First-principles data

Al2O3 (amorphous, 7.2 surface OH per nm²), Cl atom (no bond to the surface; accepting 4 H bonds from O) of reacted SiMe2Cl2 (split into C2H6ClSi (on O) and Cl (with no bond to the surface)), adsorption density 0.90 nm⁻² by r²SCAN on r²SCAN+rVV10 geometries (remark: one small patch, and a learned potential made the glass; the surface is metastable, as it has a lower form; other products may be lower) -> Bader atomic charge q(Cl) in the electronic ground state -0.75 e, net Bader charge of the core-ionized chlorine atom, core-hole charge included 0.03 e, extra electrons in the adsorbate's Bader volumes with the core hole relative to the ground state (overestimate of charge transfer) 0.18
reaction Ru(Me-amd)* → Ru(CH3NC(CH3)NCH2)* + H* on Ru(0001), Me-amd: N,N'-dimethylacetamidinate by RPBE//rev-vdW-DF2 -> energy barrier for the surface reaction from the adsorbed initial state 0.65 eV
amorphous InGaZnO4, Zn atom (bonded to 4 O; 3.17 Å from the defect) at an O vacancy holding two H (charge 0; as two H on metals; the missing O was bonded to 2 In and 1 Zn; nearest metals In at 2.0 Å, In at 2.4 Å, Zn at 3.2 Å, Ga at 3.3 Å and Ga at 3.6 Å) by HSE06 on r²SCAN geometries (remark: such values missed their lab check; a learned potential made the glass) -> QCC C_Q for Zn-67 36.6 MHz
amorphous Ta2O5 with 4.7 OH per nm², carrying the product of O-H* + MoO2Cl2 → O-MoO2Cl* + HCl, reaction MoO2Cl* + H2 → MoHO2* + HCl, 1.27 nm² cell by r²SCAN+rVV10 (remark: one patch of a glass that a learned potential made; the precursor's own reaction is doubtful; the reference surface relaxed to a lower form; the slab has a lower form) -> H–Cl separation at the saddle point for the bond that forms 1.56 Å, Mo–H separation at the saddle point for the bond that forms 1.85 Å, H-H distance at the transition state, for a bond that the reaction breaks 1.00 Å, Mo–Cl separation at the saddle point for the bond that breaks 3.05 Å, lower bound for the imaginary normal-mode frequency of the first-order saddle point 240 cm⁻¹, zero-point energy correction to the transition-state energy relative to the separated reactants 0.10 eV
N(CH3)2* → CH3NCH2* + H* on Cu(111) by r²SCAN+rVV10//rev-vdW-DF2 (remark: the same calculation in rev-vdW-DF2 missed its lab check) -> energy barrier for the surface reaction from the adsorbed initial state 1.03 eV
the 180° domain wall on (100) in polar orthorhombic (Pca21) HfO2, with the tetragonal pattern kept and the polar layers shifted by half a cell, at -2% biaxial strain across the polar axis by HSE06 on r²SCAN+rVV10 geometries (remark: not checked against measurements; no true barrier, as the top lies below an end in this method) -> wall-migration barrier for the entire wall advancing one step, each O staying in its own cation tetrahedron -2.1 mJ/m²
freestanding (110)-oriented tetragonal Hf0.5Zr0.5O2 (P42/nmc) thin film with a thickness of 6 cation layers, indexed using lattice parameters 3.6, 3.6 and 5.2 Å, alternating planes of hafnium and zirconium, uptake of 2 HCl per 26 Å² cell on each face by r²SCAN+rVV10 (remark: not checked against measurements; it may have no barrier to the lower form; only metastable) -> average bond length d_avg in cation layer 1 from the surface (mean of both sides of the slab) 2.197 Å, average bond length d_avg in cation layer 2 from the surface (mean of both sides of the slab) 2.155 Å, average bond length d_avg in cation layer 3 from the surface (mean of both sides of the slab) 2.148 Å
GaN (wurtzite), Mg content 16.7% and Hf content 16.7% of cation sites, (0001) film, εxx = εyy = +2%, single SQS cell (Ga32Mg8Hf8N48), single ferroelectric domain by r²SCAN+rVV10 (remark: this method missed its lab check) -> out-of-plane d33,f of a substrate-clamped film 11.33 pm/V
a-SiO2 terminated by OH at an areal density of 4.1 nm⁻², band of the twist of CH2 bonded to C and N (mixed with the rock of CH3 bonded to C; 3 modes per cell) at the reacting site after the step O-H* + Hf(NEtMe)4 → O-Hf(NEtMe)3* + HNEtMe, computational cell 1.5 nm² in area by rev-vdW-DF2 (remark: such values missed their lab check in r2SCAN+rVV10; one small patch, and a learned potential made the glass; the product may have lower forms) -> mean harmonic wavenumber weighted by IR intensity 1282 cm⁻¹
t-Te, lithium interstitial, under the most favourable growth conditions for the dopant, Δμ_Li = -1.77 eV relative to the elemental phase by r²SCAN+rVV10 with HSE06 band edges + a hydrogenic model with r²SCAN's band mass (remark: an unsure finite-size correction; a lower state may be missing; not checked against measurements) -> defect formation energy at the valence band maximum (q = 0) 1.03 eV
ring-C6 adsorbed on Ni/Si-terminated NiSi(111), ring-C6: a ring of bare carbon atoms by rev-vdW-DF2 (remark: the surface itself rearranges) -> net Bader charge of the adsorbate -3.68 e, ΔΦ (after minus before adsorption) at one adsorbate per 1.16 nm² 0.10 eV, highest unscaled harmonic adsorbate frequency ω_max 1273 cm⁻¹
4H-SiC, defect pair of the hydrogen interstitial and carbon-site nitrogen, 4H polytype, charge +1, spin 1/2, on the quasi-cubic site of C, about Cs symmetry, nucleus: C with 4 Si at 1.89 to 1.90 Å and 1 H at 2.06 Å, 2.06 Å from the atom with the most spin, mean of 2 alike by HSE (remark: this charge is never the stable one) -> smallest-magnitude principal value of the ¹³C hyperfine tensor 19.2 MHz, principal ¹³C hyperfine coupling constant of intermediate magnitude 19.3 MHz, ¹³C hyperfine principal value Azz (largest in magnitude) 37.6 MHz, core polarisation term of the ¹³C isotropic HFCC -5.58 MHz
Rh (Fm-3m), free-standing (111) slab, 1.1 nm thick,, thickness of 5 atomic planes by r²SCAN (remark: magnetic here, unlike the bulk, perhaps spuriously; functionals differ widely on its moments) -> g(EF), electronic density of states per atom at the Fermi level 1.37 states/(eV atom)
(110) MgF2, reaction Mg(CO)* + CO(g) → Mg(CO)2* at a top Mg atom (originally bonded to 5 F), periodic surface cell, 1.58 nm² in area by RPBE//r²SCAN+rVV10 (remark: not checked against measurements; a state may be metastable) -> energy of reaction for ligand uptake 1.77 eV
beta-Si3N4, silicon-site yttrium, direction-averaged, q = -1, n_def = 1e20 cm⁻³, carrier-phonon scattering not included by HSE06 (partly with r²SCAN force constants) + T-matrix and Boltzmann transport (remark: the same calculation in r2SCAN missed its lab check on dopants that give free carriers; this method makes the pure crystal's conductivity far too high) -> κ_lat at 300 K with the defects modeled as pure mass disorder 105 W m⁻¹ K⁻¹
a free-standing (111) film of 2 cation layers cut from cubic P-43m ZrO2, bare by r²SCAN+rVV10 (remark: not checked against measurements; the film left that phase as it relaxed, and what it became depends on the search) -> average bond length d_avg in cation layer 1 from the surface (mean of both sides of the slab) 2.177 Å
surface-bound AlFI on aluminum-terminated Al3Ta(110) by rev-vdW-DF2 -> d_min(Al–Ta), adsorbate Al to surface Ta 2.61 Å, shortest bond between an Al atom of the adsorbate and an Al atom of the surface 2.77 Å, d_min(F–Al), adsorbate F to surface Al 1.97 Å, intra-adsorbate Al–F bond length 1.82 Å, intra-adsorbate Al–I bond length 2.53 Å
gaseous TiClI, name: chloroiodotitanium by B2GP-PLYP-D3(BJ)//ωB97X-D3(BJ) (remark: not checked against measurements; probably a little low, as the bonds to iodine come out too short) -> VEA 1.20 eV
(10-10)-cut slab of B4 (wurtzite, P63mc) GaN with 6 cationic layers and vacuum on both sides, 2×1 in-plane cell, uptake of 1 NH3 per face per 33 Å² by r²SCAN+rVV10 (remark: not checked against measurements) -> polar displacement at the film center normalized to the bulk value (along the bulk polar direction) 100 %, modulus of the in-plane polar displacement uIP (cations relative to anions, slab centre) 0.642 Å, magnitude of the relative cation–anion displacement along the surface normal in the middle of the slab 0.000 Å
the gas-phase reaction As(nPr)3 → As(nPr)2 + nPr by a collision-limit estimate on ωB97M(2)//PBE0-D3(BJ) (remark: not checked against measurements) -> log10 of an upper bound on the high-pressure rate constant in s⁻¹ at 200 °C -9.3, log10 of an upper bound on the high-pressure rate constant in s⁻¹ at 300 °C -4.0, log10 of an upper bound on the high-pressure rate constant in s⁻¹ at 400 °C -0.3
the reaction IrO(acac)* → Ir(acac)* + O* on Ir(211), acac: acetylacetonate by harmonic transition-state theory on RPBE//rev-vdW-DF2 (remark: the barrier may be too low, as DFT didn't follow the whole path) -> log10 of the rate constant of the forward reaction in s⁻¹ at 200 °C 7.1, log10 of the rate constant of the forward reaction in s⁻¹ at 300 °C 8.1, log10 of the rate constant of the forward reaction in s⁻¹ at 400 °C 8.9, log10 of the backward rate constant in site⁻¹ s⁻¹ at 300 °C and unit coverages 2.9
Co(cyclo[C(CHCH3)CHCHCHCH]) adsorbed on Al/Co-terminated CoAl(110) by rev-vdW-DF2 (remark: this method missed its lab check; the program warned about an electronic state) -> formation energy relative to Co(s), CH4(g) and H2(g) 6.34 eV
gas-phase reaction e + BOI → BI + O⁺ + 2e by CCSD(T)//ωB97X-D3(BJ) (remark: not checked against measurements) -> 0 K thermochemical limit for the reaction 21.87 eV
a single N adatom on bare tetragonal W2N(001), of the β-Mo2N type by RPBE (remark: not checked against measurements; the adatom is metastable, as it's lower once it enters or rearranges the surface; the surface is metastable, as it has a lower form) -> adatom adsorption energy, E_ads = E(slab+atom) − E(slab) − E(atom) -5.548 eV
Ruddlesden-Popper phase Ca2ZrO4, stress-free, space group Pbca by r²SCAN+rVV10 (remark: not checked against measurements) -> effective coordination number (ECoN) of Zr 6, largest deviation of Zr from its ideal lattice site 0.00 Å, largest deviation of O from its ideal lattice site 0.65 Å
gas-phase reaction MoF2 → MoF + F by ωB97M(2)//PBE0-D3(BJ) -> reaction enthalpy for bond cleavage at 298 K 514.0 kJ mol⁻¹
organosilicate glass (SiCOH) with CH3/Si = 2/3 (Si27C18O45H54 model), reaction Si-O + HCl → Si-Cl + H-O of one molecule with one Si-O bond, pre-reactive complex, one typical scissile bond (1.62 Å), attack at Si bearing 3 O and 1 C, leaving-group O attached to 2 Si, angle at O of 150° by r²SCAN+rVV10 (remark: the glass is a bond-switching model) -> d(Si–O) between the attacked and leaving atoms 1.62 Å, distance between the attacked Si and the Cl of the molecule 5.62 Å, Cl–H distance (Cl from the molecule, H the transferred atom) 1.31 Å, r(leaving O···transferred H) 6.14 Å
RuH2(PF3)2 on CsCl-type RuSi(110) terminated by both Ru and Si by rev-vdW-DF2 (remark: this method missed its lab check) -> formation energy relative to Ru(s), HF(g), PH3(g) and H2(g) -5.31 eV
wurtzite GaN with hafnium substituted on 18.8% of cation sites and a compensating cation-vacancy concentration of 6.25% of cation sites, zero stress, single Ga36Hf9N48 SQS, homogeneous polarization switching via the nonpolar h-BN-like phase by r²SCAN+rVV10 -> average displacement of the anions with respect to the cations 1.107 Å, path-averaged dynamical charge of the anion -2.95 e
the gas-phase dissociation AcOMe → CH3CO + OCH3, parent molecule: methyl acetate by ωB97M-V//ωB97X-D3(BJ) (remark: not checked against measurements) -> bond dissociation energy at 0 K 4.21 eV
aqueous Si–N bond cleavage in Si(NHSiH3)(NH2)2-NH2 (Si3N4 cluster model) by H2O with the assistance of H3PO4, plus 3 explicit H2O, etchant conc. 1 M, proceeding associatively on a path other than the lowest found by ωB97M-V/SMD//B3LYP-D4 (remark: this method missed its lab check; ωB97M-V's Si-N barriers are far below those from measured etch rates) -> Gibbs energy of activation at 25 °C taken as the largest increase from the reactants or any preceding minimum 30.0 kJ mol⁻¹
surface reaction Al(CH3)3Br(ads) + MoO2Br(ads) → Al(CH3)2Br(ads) + MoO2(CH3)Br(ads) on Mo(111) by harmonic transition-state theory on optB88-vdW//rev-vdW-DF2 (remark: the same calculation in rev-vdW-DF2 missed its lab check on barriers; close to its periodic image, so may depend on the cell's size; only an estimate, as no saddle converged; further bonds break past the saddle) -> log₁₀(k1/s⁻¹), forward step, per site with θ = 1 for each adsorbed reactant, T = 200 °C 8.6, log₁₀(k1/s⁻¹), forward step, per site with θ = 1 for each adsorbed reactant, T = 300 °C 9.2, log₁₀(k1/s⁻¹), forward step, per site with θ = 1 for each adsorbed reactant, T = 400 °C 9.7, log10 of the backward rate constant in site⁻¹ s⁻¹ at 300 °C and unit coverages -0.5